r²SCAN predicts that KBa3Hf2TaO10 (P4/mmm) has a theoretical energy gap of 1.23 eV.
GGA-PBEsol predicts that RbBa4O4 (I4/m) (compare: mixture) has a V_0 (PBEsol) of 24.36 A^3/atom, a PBEsol formation energy of -2.199 eV per atom and a PBEsol max. site moment of 0.00 μ_B.
r²SCAN predicts that Ba7Cu2Bi(1 1 0) surface (Cmc21) (remark: on (110), with the saddle 0.66 eV below the gas) has a r2SCAN E_act for surface dissociation of N2 (gas-phase initial state) of 0.00 eV.
r²SCAN+rVV10 predicts that half-Heusler MgPtSb has a formation energy of -0.76 eV per atom.
r²SCAN gives LaAuO(1 0 1) surface (P4/nmm) a surface energy γ of 0.71 J m⁻².
r²SCAN predicts that Ta3W8N18 (Amm2) has a net magnetic moment μ of 0.00 μ_B/atom.
a fit to the RPA's screening (on r²SCAN's bands) predicts that Sc3Ge6SbTe12 (P-1) has an inverse screening length μ of 1.18 Å⁻¹.
r²SCAN gives the (311) surface of Mn6TiO8 (Fm-3m) (remark: may be polar) a surface energy γ of 1.12 J m⁻².
r²SCAN gives Ba2CaIn2O6(0 0 1) surface (I4/mmm) an E_vac − E_VBM of 3.94 eV.
r²SCAN+rVV10 predicts that KHg2AlS4 (I-42m) has a calculated density of 5.17 g/cm^3, an energy above the lowest-energy combination of other phases of 79 meV per atom and a cohesive energy of 3.12 eV per atom.
GLLB-SC gives rutile GeO2 (P42/mnm) a theoretical ΔE_g (smallest vertical gap minus band gap, GLLB-SC) of 0.00 eV.
r²SCAN predicts that Sc5As3Se2(10-12) surface (P-3m1) has a r2SCAN energy change on adsorption of NH3 without dissociation of -1.19 eV.
r²SCAN predicts that LaLu2O3N (Pnma) has a calculated density of 9.23 g/cm^3, an energy above the lowest-energy combination of other phases of 152 meV per atom and a cohesive energy of 6.84 eV per atom.
r²SCAN+rVV10 predicts that K2PbTi2O6 (I4/mmm) has a mean atomic volume of 14.5 A^3/atom.
r²SCAN predicts that Zr15Co13Bi15 (Imm2) has a mean atomic volume of 20.5 A^3/atom.
r²SCAN predicts that the (0001) surface of BaO (P63/mmc) has an E_vac − E_VBM of 3.14 eV. In experiments on BaO (Fm-3m), the ionisation energy is 5 eV (photoemission threshold).
r²SCAN gives Dy3Os4Zn5Al7 (P63/mmc) a calculated density of 9.25 g/cm^3, an energy above the lowest-energy combination of other phases of 122 meV per atom and a density of states at the Fermi level of 0.56 per eV per atom.
r²SCAN (on a learned potential's structures, which DFT didn't relax again where its forces were small, with any size correction from that potential's own relaxations) predicts that Ca2ZnTiO5 (Ima2) (ion: Cu, by: interstitial, directions: 1) has a lowest energy barrier for long-range migration of interstitial Cu of 0.53 eV.
a search for surface states (r²SCAN) gives Cu2BeGeS4 (I-4) (remark: may differ on a face or cut of like energy; a learned potential puts a cut that couldn't be used 0.37 J/m² lower) a theoretical in-gap extent of occupied surface states above the bulk VBM of 0.00 eV and a theoretical extent of unoccupied surface states into the band gap of 0.07 eV.
r²SCAN+rVV10 predicts that Ga4SbAs3 (P-43m) has a formation energy of -0.35 eV per atom.
r²SCAN predicts that Nb5Ge4 (P63/mcm) (elements: metals) has a minimum anti-site pair energy of 2.71 eV.
r²SCAN gives Ba3Sr2Sc4WO13 (P4/mmm) a maximum local magnetic moment of 0.73 μ_B, a magnetic polarization J of 0.00 T, a magnitude of the spin polarization at the Fermi level of 0.00 % and an energy advantage of parallel spin alignment over the best alternative arrangement of -91.8 meV per magnetic atom.
DD-r²SCANH with spin-orbit coupling gives KAlW2O8 (P-3m1) a DD-r2SCANH minimum direct gap minus fundamental gap of 0.00 eV.
r²SCAN predicts that the (011) surface of Ca3Sn2O7 (Pnma) has a surface energy γ of 1.26 J m⁻².